DFT (r2SCAN) predicts that amorphous Zr48La37Hf15 oxide (remark: a learned potential made the glass) has an ε_s of 22.7.
DFT (r2SCAN) predicts that glassy (SiO2)0.61(BaO)0.39 (remark: a learned potential made the glass) has an ε_s of 9.01.
DFT (r2SCAN) predicts that amorphous Si52C26N22 at 2.843 g/cm³ (remark: a learned potential made the glass) has an ε_s of 11.5.
DFT (r2SCAN) predicts that glassy Si0.61B0.34Al0.05O1.358N0.298 (remark: a learned potential made the glass) has an ε_s of 4.15.
DFT (r2SCAN) predicts that glassy Si0.72Sr0.28O1.405N0.21 (remark: a learned potential made the glass) has an ε_s of 6.97.
DFT (r2SCAN) predicts that glassy Ge19As23Se58 (at.%) (remark: a learned potential made the glass) has an ε_s of 9.93.
DFT (r2SCAN) gives amorphous Si41Sb15Te44 (remark: a learned potential made the glass) an ε_s of 16.3.
DFT (r2SCAN) predicts that glassy (SnO2)0.516(In2O3)0.194(Al2O3)0.097(MgO)0.194 (remark: a learned potential made the glass) has an ε_s of 14.1.
DFT (r2SCAN) gives glassy Ga16Ge40Te31S13 (at.%) (remark: a learned potential made the glass) an ε_s of 24.2.
DFT (r2SCAN) gives glassy In2O3–ZnO (62.6 mol% In2O3, 37.4 mol% ZnO) (remark: a learned potential made the glass) an ε_s of 15.5.
DFT (r2SCAN) predicts that glassy Ge18Si12Te70 (at.%) (remark: a learned potential made the glass) has an ε_s of 21.9.
DFT (r2SCAN) predicts that glassy (GeO2)0.07(WO3)0.05(TeO2)0.88 (remark: a learned potential made the glass) has an ε_s of 22.9.